Within PET-OMat-S (machine-learned potential), MgYAuIn intermetallic (F-43m, No. 216) is found to have a bulk modulus B of 66 GPa.

Within PET-OMat-S (machine-learned potential), TiCr4C5 (titanium chromium carbide) (R-3m, No. 166) is found to have a bulk modulus B of 267 GPa.

TaC (P-62m) was studied in PBE, where its bulk modulus B equals 264 GPa. Experiment gives TaC (Fm-3m) a bulk modulus of 330 GPa (298 K, isothermal).

Li2Ag intermetallic (P6/mmm, No. 191) was studied in PBE, where its bulk modulus B equals 33 GPa.